C12H14AgN7O3 [C2/c] by r2SCAN+rVV10 shifted to the HSE06 gap -> RI (long-wavelength limit) 1.82, electronic contribution to the dielectric constant 3.33, refractive index at 589 nm 1.89, Δn (long-wavelength limit) 0.342, refractive-index anisotropy at 589 nm 0.401, Abbe value 16
Cl6 Mg1 Na1 U1 [P-31c] by r2SCAN+U shifted to the HSE06 gap -> RI (long-wavelength limit) 1.73, electronic contribution to the dielectric constant 2.98, refractive index at 589 nm 1.77, Δn (long-wavelength limit) 0.037, refractive-index anisotropy at 589 nm 0.042, Abbe value 22